Task: estimate the PET-MAD-S 1.6 (machine-learned potential) result for Ti2VC2Si (P-6m2).
Answer: average volume per atom 11.5 Å³/atom

Task: estimate the r²SCAN result for Ta2MoVC4 (Pmm2, no. 25).
Answer: heat of formation -0.22 eV/atom

Task: estimate the BLYP result for Sr2BiI (R-3m).
Answer: theoretical Eg 1.00 eV

Task: estimate the r²SCAN result for Si5GeSn4 (I-4m2, no. 119).
Answer: average volume per atom 26.0 Å³/atom